Simulation summary

[HSEsol] Ir8Pt [I4/mmm], neutral O interstitial, 27-atom cell: density of states within about 0.4 eV of the Fermi level = 0.735 states/eV per atom